B1 Cr1 W1(100) surface [No. 71], 6.1 Å thin film by TASK -> electronic density of states near the Fermi level (within about 0.2 eV) 0.721 states/eV per atom
Ba2SiO4 [P21/m], (010) surface, 11.4 Å film by HSE12s -> calculated band-gap energy 5.00 eV
Rh1 V1 [No. 65] by HSE -> calculated band-gap energy 0.00 eV
Fe1 La1 O6 Sn1 Sr1 [No. 7] by GGA-PBEsol (remark: not the ground state) -> calculated widest band gap in the vicinity of the Fermi level 0.425 eV, calculated energy of the lowest unoccupied state relative to the highest occupied state 0.425 eV
Ba2 In3 Pd4 Zn1 [No. 21], neutral point defect Pd_In (4-fold site), 30-atom supercell by r²SCAN -> electronic density of states near the Fermi level (within about 0.4 eV) 0.447 states/eV per atom
Cu1 Ta1, (101) slab, approx. thickness: 10 Å, orientation: {221} (parent cubic basis), substitution: Al for outermost Cu by HSE -> calculated band-gap energy 0.00 eV
SrLaCu2Sb2 [P-3m1], (11-20) surface, 6.6 Å film by HSE -> calculated band-gap energy 0.00 eV
Pd2Se3, neutral Se-on-Pd antisite in a sheet, 20-atom cell by HLE16 -> CBM depth below vacuum 5.94 eV